monoclinic Sb2S2Se [C2/m], neutral Sb monovacancy (3-fold site), relative to the pure elements, supercell of 30 atoms
functional: HSE06+D3(BJ)
remark: doubtful: it includes the strain energy of another functional's geometry
E_form: 2.75 eV

orthorhombic rubidium gallium hydride RbGaH2 [Pnma], Ba replacing Rb, 1 out of 16
functional: HSE06 hybrid DFT
theoretical HOMO-LUMO gap: 0.000 eV